Calculated properties

CrAs in I41md, in the unit cell of VAs by MS1 => total magnetic moment per atom 0.91 μB per atom [experimental value: CrAs (zincblende, F-43m): saturation moment per atom = 1.5 μB (film, 300 K, epitaxial on GaAs(001), field in plane, SQUID magnetometry)]
L12 PdCu3 in Pm-3m, +2% [001] uniaxial strain by r2SCAN => ρ_calc 9.880 g/cm^3, mean NN distance 2.580 Å, shortest center-to-vertex distance in the Pd coordination polyhedron 2.580 Å, largest Pd–ligand distance in the first coordination shell 2.616 Å, avg. transverse strain εT -0.775 %
MgPb3Se2Te2 in Cmm2 by PBEsol => onset energy of strong light absorption (abs. coeff. 10/μm) 1.439 eV, reflectance (589 nm) 56.03 %, n(589 nm) 5.388, extinction coefficient at 589 nm 2.865, extinction coefficient at 193 nm 1.911
Hf5C4Se in R-3m by HISS => average DOS within approximately ±0.2 eV of the Fermi level 0.358 states/eV per atom
Mn2Rh3P in P-3m1 by PET-OMat-S (machine-learned potential) => single-crystal elastic constant C44 33.08 GPa, νH 0.430, speed of sound (longitudinal, polycrystalline) 4.653 km/s, polycrystalline shear wave velocity 1.625 km/s, θD from the mean sound velocity 230.2 K
ZrTeSe4 in C2/m by GW (G0W0@r2SCAN) => calculated minimum direct band gap 1.032 eV
MgHg2Pb2Te5 in Imm2 by r2SCAN => calculated minimum direct band gap 0.959 eV
Cd4HgSTe4 in R3m by PET-OMAD-S (machine-learned potential) (remark: without LO-TO splitting) => top zone-centre optical mode 262 cm^-1